Calculated properties

formula	space group	theory	result
Pd$_{2}$FeMg	#123	r2SCAN	states at the Fermi level 0.54 per eV per atom
C$_{14}$H$_{16}$S$_{4}$	#2	r2SCAN+rVV10	nearest neighbours (C–H) 1.09 Å; nearest neighbours (C–C) 1.34 Å; nearest neighbours (C–S) 1.74 Å